orthorhombic CaAgBi [#36], neutral Ag vacancy defect, 24-atom cell, from the pure elements
functional: HSE06
remark: doubtful: it includes the strain energy of another functional's geometry
formation energy: 0.31 eV